Compound & Symmetry & Case & Method & Electron affinity [eV] \\
\hline
In$_2$Sc$_3$Te$_6$ & No. 12 & (110) face, t$_{film}$ = 11.9 Å & TM & 4.5 \\